We ran DFT-PBE on KFe2Al9 (space group P6/mmm) and found that its volume is 18 Å³ per atom.
We ran DFT-PBE on Ru2PtNi (space group P4/mmm, #123) and found that its density of states within about 0.2 eV of the Fermi level is 1.646 states/eV per atom and its mean Fermi velocity is 3.025 10⁵ m/s.